How well do first-principles methods describe Dy2FeGa8 (P4/mmm)?

Lattice constant a: experiment: 4.229 Å (Ho2CoGa8 type) | calculated: PBE 4.239 Å
Lattice constant c: experiment: 11.097 Å (Ho2CoGa8 type) | calculated: PBE 11.19 Å